Calculated properties

Formula  Symmetry  Case  Theory  Result
Hf2ZrNbN4  P-6m2  -  DFT-PBEsol  N(E) within ~0.2 eV of EF 0.357 states/eV per atom; shear modulus (VRH average) 164.6 GPa; E_VRH 414.6 GPa; elastic constant C11 533.2 GPa; elastic constant C12 156.5 GPa; elastic constant C13 164.7 GPa
Mn3Co4Ga  I4/mmm  (100) surface, 7.9 Å film  DFT (r2SCAN)  N(E) within ~0.2 eV of EF 0.709 states/eV per atom; near-EF spin polarization -1.22 %; maximum atom-resolved spin moment 3.606 Bohr magnetons